Mg1 Sr1 Te2 in I-42d, no. 122 was studied in HSE, where its net moment equals 0.00 μB/atom.
Within r²SCAN, Th2HfTaSb2 in Immm is found to have an energy of formation of -0.58 eV/atom.
Within r2SCAN+U, Li2V(PO4)F2 in Pnma is found to have a bulk modulus of 68 GPa.
Within r²SCAN, CsAgI2 in I4/mcm is found to have a theoretical band gap of 3.15 eV.